Simulation summary

With r2SCAN+U, we obtain for Fe1 O4 Os1 (space group Pnc2, No. 30) a highest magnetic moment on any atom of 3.84 μ_B, a J_s of 0.00 T and a magnetic energy difference ΔE = E_other − E_FM (lowest-energy other order) of -89.8 meV per magnetic atom.

Calculations on Gd1 Ni1 Si1 (space group P6̄m2, No. 187) with r²SCAN yield a highest magnetic moment on any atom of 7.12 μ_B, a J_s of 1.54 T, an absolute DOS spin polarization at E_F of 4 % and a magnetic energy difference ΔE = E_other − E_FM (lowest-energy other order) of 15 meV per magnetic atom.

Calculations on Mn4Mo3O13 (space group R3) with r2SCAN+U yield a highest magnetic moment on any atom of 4.02 μ_B, a J_s of 0.00 T and a magnetic energy difference ΔE = E_other − E_FM (lowest-energy other order) of -18 meV per magnetic atom.

With r2SCAN+U, we obtain for Mn1 Ni1 O6 U1 (space group P312, No. 149) a highest magnetic moment on any atom of 2.64 μ_B, a J_s of 0.59 T and a magnetic energy difference ΔE = E_other − E_FM (lowest-energy other order) of 1.6 meV per magnetic atom.